Calculated properties

* In2AlN2P (P3m1): PBEsol bulk modulus K 110 GPa